RbTl2BSe3 in P2_1/m / r²SCAN+rVV10 / average Rb Bader charge: 0.81 e / average Tl Bader charge: 0.50 e / average B Bader charge: 0.94 e / average Se Bader charge: -0.92 e
La2Ir3AgGe4 in P-4m2 / DFT (r2SCAN) / average La Bader charge: 1.62 e / average Ir Bader charge: -1.20 e / average Ag Bader charge: -0.20 e / average Ge Bader charge: 0.14 e